| compound | space group | method | result |
|---|---|---|---|
| ZrTi2Al2 | P4/mbm, no. 127 | DFT (r2SCAN) | zirconium 4d occupation number per atom 3.1; centroid of the occupied Zr 4d PDOS (EF = 0) -1.38 eV; titanium 3d occupation number per atom 2.9; centroid of the occupied Ti 3d PDOS (EF = 0) -1.20 eV; aluminum 3p occupation number per atom 2.4; centroid of the occupied Al 3p PDOS (EF = 0) -2.43 eV |
| Pd2Pt6In | P42/mnm | DFT (r2SCAN) | indium 5p occupation number per atom 2.1; centroid of the occupied In 5p PDOS (EF = 0) -4.41 eV |
| Cu5Cr2O2(PO4)4 | C2/m | r2SCAN+U | oxygen 2p occupation number per atom 5.1; mean energy of the filled oxygen 2p states measured from the valence band edge -3.71 eV |
| SnP4O12 | C2/c | DFT (r2SCAN) | tin 5s occupation number per atom 0.6; mean energy of the filled tin 5s states measured from the valence band edge -9.00 eV; tin 5p occupation number per atom 0.9; mean energy of the filled tin 5p states measured from the valence band edge -6.28 eV; phosphorus 3p occupation number per atom 1.1; mean energy of the filled phosphorus 3p states measured from the valence band edge -6.09 eV |
| C6H6N4O3Pb | P21/c, no. 14 | r2SCAN+rVV10 | lead 6s occupation number per atom 1.9; mean energy of the filled lead 6s states measured from the valence band edge -5.95 eV; lead 6p occupation number per atom 0.9; mean energy of the filled lead 6p states measured from the valence band edge -4.39 eV; carbon 2p occupation number per atom 2.6; mean energy of the filled carbon 2p states measured from the valence band edge -5.56 eV |
| TmNi4In | F-43m, no. 216 | DFT (r2SCAN) | thulium 5d occupation number per atom 2.5; centroid of the occupied Tm 5d PDOS (EF = 0) -2.98 eV; nickel 3d occupation number per atom 8.9; centroid of the occupied Ni 3d PDOS (EF = 0) -1.87 eV; indium 5s occupation number per atom 1.2; centroid of the occupied In 5s PDOS (EF = 0) -6.69 eV |
| VTeSe4 | P-1, no. 2 | r2SCAN+rVV10 | vanadium 3d occupation number per atom 3.8; centroid of the occupied V 3d PDOS (EF = 0) -2.36 eV; tellurium 5s occupation number per atom 1.9; centroid of the occupied Te 5s PDOS (EF = 0) -10.93 eV; tellurium 5p occupation number per atom 4.1; centroid of the occupied Te 5p PDOS (EF = 0) -2.43 eV |
| CaAl3Ge | I4mm, no. 107 | DFT (r2SCAN) | aluminum 3p occupation number per atom 2.3; centroid of the occupied Al 3p PDOS (EF = 0) -3.96 eV; germanium 4s occupation number per atom 1.4; centroid of the occupied Ge 4s PDOS (EF = 0) -9.11 eV; germanium 4p occupation number per atom 3.3; centroid of the occupied Ge 4p PDOS (EF = 0) -3.74 eV |
| Pd3AuSn | C2/c, no. 15 | DFT (r2SCAN) | palladium 4d occupation number per atom 9.4; centroid of the occupied Pd 4d PDOS (EF = 0) -2.79 eV; gold 5d occupation number per atom 9.7; centroid of the occupied Au 5d PDOS (EF = 0) -4.58 eV; tin 5s occupation number per atom 1.4; centroid of the occupied Sn 5s PDOS (EF = 0) -8.16 eV |
| La2Rh3PdSn4 | P-4m2, no. 115 | DFT (r2SCAN) | palladium 4d occupation number per atom 9.3; centroid of the occupied Pd 4d PDOS (EF = 0) -3.37 eV; tin 5s occupation number per atom 1.3; centroid of the occupied Sn 5s PDOS (EF = 0) -7.82 eV; tin 5p occupation number per atom 2.6; centroid of the occupied Sn 5p PDOS (EF = 0) -2.95 eV |
| Mn3O4F2 | Cm, no. 8 | r2SCAN+U | manganese 3d occupation number per atom 4.8; mean energy of the filled manganese 3d states measured from the valence band edge -3.69 eV; oxygen 2p occupation number per atom 5.0; mean energy of the filled oxygen 2p states measured from the valence band edge -3.10 eV; fluorine 2p occupation number per atom 5.7; mean energy of the filled fluorine 2p states measured from the valence band edge -4.95 eV |
| NaClO4 | Pnma | DFT (r2SCAN) | chlorine 3p occupation number per atom 1.4; mean energy of the filled chlorine 3p states measured from the valence band edge -7.24 eV; oxygen 2p occupation number per atom 4.7; mean energy of the filled oxygen 2p states measured from the valence band edge -2.72 eV |
| Bi2Cu2ScO4Te2 | I4/mmm, no. 139 | r2SCAN+rVV10 | scandium 3d occupation number per atom 1.1; centroid of the occupied Sc 3d PDOS (EF = 0) -4.62 eV; oxygen 2p occupation number per atom 5.0; centroid of the occupied O 2p PDOS (EF = 0) -4.38 eV; tellurium 5s occupation number per atom 1.8; centroid of the occupied Te 5s PDOS (EF = 0) -11.78 eV |
| La2Pd3Al9 | C2/c, no. 15 | DFT (r2SCAN) | lanthanum 5d occupation number per atom 2.7; centroid of the occupied La 5d PDOS (EF = 0) -2.84 eV; lanthanum 4f occupation number per atom 0.1; centroid of the occupied La 4f PDOS (EF = 0) -2.40 eV; palladium 4d occupation number per atom 9.2; centroid of the occupied Pd 4d PDOS (EF = 0) -4.64 eV |
| CuGa3Cr8Se16 | P-4m2 | DFT (r2SCAN) | copper 3d occupation number per atom 9.7; centroid of the occupied Cu 3d PDOS (EF = 0) -2.44 eV; gallium 4s occupation number per atom 1.1; centroid of the occupied Ga 4s PDOS (EF = 0) -8.16 eV; gallium 4p occupation number per atom 1.6; chromium 3d occupation number per atom 4.7 |
| PbAl2Se2S2 | Cccm, no. 66 | r2SCAN+rVV10 | sulfur 3p occupation number per atom 4.7; mean energy of the filled sulfur 3p states measured from the valence band edge -2.18 eV |
| RbPaOSe2 | P21/m, no. 11 | r2SCAN+rVV10 | rubidium 4p occupation number per atom 6.0; mean energy of the filled rubidium 4p states measured from the valence band edge -9.46 eV; protactinium 6d occupation number per atom 2.4; mean energy of the filled protactinium 6d states measured from the valence band edge -2.97 eV; protactinium 5f occupation number per atom 1.6; mean energy of the filled protactinium 5f states measured from the valence band edge -1.44 eV |
| NaTl2PaS4 | P2/m, no. 10 | r2SCAN+rVV10 | sulfur 3p occupation number per atom 4.5; mean energy of the filled sulfur 3p states measured from the valence band edge -2.13 eV |
| Mn2FeTi3(PO4)6 | R3, no. 146 | r2SCAN+U | manganese 3d occupation number per atom 5.1; mean energy of the filled manganese 3d states measured from the valence band edge -4.00 eV; iron 3d occupation number per atom 6.1; mean energy of the filled iron 3d states measured from the valence band edge -3.45 eV; titanium 3d occupation number per atom 1.9; mean energy of the filled titanium 3d states measured from the valence band edge -6.53 eV |
| MnPtS4 | C2/m, no. 12 | r2SCAN+rVV10 | manganese 3d occupation number per atom 5.2; mean energy of the filled manganese 3d states measured from the valence band edge -3.63 eV; platinum 5d occupation number per atom 8.2; mean energy of the filled platinum 5d states measured from the valence band edge -4.38 eV; sulfur 3p occupation number per atom 4.5; mean energy of the filled sulfur 3p states measured from the valence band edge -3.43 eV |
| Ca4Mg3FeSi8O24 | P1, no. 1 | r2SCAN+U | iron 3d occupation number per atom 6.2; mean energy of the filled iron 3d states measured from the valence band edge -3.26 eV; silicon 3p occupation number per atom 0.9; mean energy of the filled silicon 3p states measured from the valence band edge -6.67 eV; oxygen 2p occupation number per atom 5.2; mean energy of the filled oxygen 2p states measured from the valence band edge -4.87 eV |
| Gd4Co3Ga16 | P4/mmm, no. 123 | DFT (r2SCAN) | gallium 4s occupation number per atom 1.1; centroid of the occupied Ga 4s PDOS (EF = 0) -6.47 eV; gallium 4p occupation number per atom 2.0; centroid of the occupied Ga 4p PDOS (EF = 0) -3.43 eV |
| AlSO2Cl3 | P-1, no. 2 | r2SCAN+rVV10 | oxygen 2p occupation number per atom 4.9; mean energy of the filled oxygen 2p states measured from the valence band edge -4.13 eV |
| YMgAu4Ga2 | R-3m | DFT (r2SCAN) | gallium 4p occupation number per atom 2.6; centroid of the occupied Ga 4p PDOS (EF = 0) -3.63 eV |
| ScZr5Rh6 | Cmmm | DFT (r2SCAN) | scandium 3d occupation number per atom 1.7; centroid of the occupied Sc 3d PDOS (EF = 0) -2.79 eV; zirconium 4d occupation number per atom 2.9; centroid of the occupied Zr 4d PDOS (EF = 0) -3.08 eV; rhodium 4d occupation number per atom 8.3; centroid of the occupied Rh 4d PDOS (EF = 0) -3.24 eV |
| ZnGe(PO4)2 | C2/m, no. 12 | DFT (r2SCAN) | phosphorus 3p occupation number per atom 1.1; mean energy of the filled phosphorus 3p states measured from the valence band edge -5.74 eV; oxygen 2p occupation number per atom 5.1; mean energy of the filled oxygen 2p states measured from the valence band edge -3.44 eV |
| A15 Nb3Pb | Pm-3n, no. 223 | DFT (r2SCAN) | niobium 4d occupation number per atom 4.3; centroid of the occupied Nb 4d PDOS (EF = 0) -1.68 eV; lead 6s occupation number per atom 1.3; centroid of the occupied Pb 6s PDOS (EF = 0) -9.62 eV; lead 6p occupation number per atom 2.8; centroid of the occupied Pb 6p PDOS (EF = 0) -3.13 eV |
| Ca3LaGa2 | Pmc21, no. 26 | DFT (r2SCAN) | lanthanum 5d occupation number per atom 2.2; centroid of the occupied La 5d PDOS (EF = 0) -1.21 eV; lanthanum 4f occupation number per atom 0.1; centroid of the occupied La 4f PDOS (EF = 0) -0.64 eV; gallium 4s occupation number per atom 1.5; centroid of the occupied Ga 4s PDOS (EF = 0) -5.66 eV |
| Y2IrIn | P4/mmm, no. 123 | DFT (r2SCAN) | indium 5p occupation number per atom 2.3; centroid of the occupied In 5p PDOS (EF = 0) -2.16 eV |
| CsKSnSeS2 | C2/m, no. 12 | r2SCAN+rVV10 | tin 5p occupation number per atom 2.0; selenium 4p occupation number per atom 4.9; mean energy of the filled selenium 4p states measured from the valence band edge -0.84 eV; sulfur 3p occupation number per atom 4.9; mean energy of the filled sulfur 3p states measured from the valence band edge -1.60 eV |
| FeRh3Ga2 | P-3m1, no. 164 | DFT (r2SCAN) | iron 3d occupation number per atom 6.4; centroid of the occupied Fe 3d PDOS (EF = 0) -4.12 eV; rhodium 4d occupation number per atom 8.4; centroid of the occupied Rh 4d PDOS (EF = 0) -3.26 eV; gallium 4s occupation number per atom 1.1; centroid of the occupied Ga 4s PDOS (EF = 0) -8.07 eV |
| C18H18Cl2N2 | P21/c, no. 14 | r2SCAN+rVV10 | carbon 2p occupation number per atom 2.8; mean energy of the filled carbon 2p states measured from the valence band edge -4.85 eV; hydrogen 1s occupation number per atom 0.7; mean energy of the filled hydrogen 1s states measured from the valence band edge -5.15 eV; nitrogen 2p occupation number per atom 3.5; mean energy of the filled nitrogen 2p states measured from the valence band edge -3.61 eV |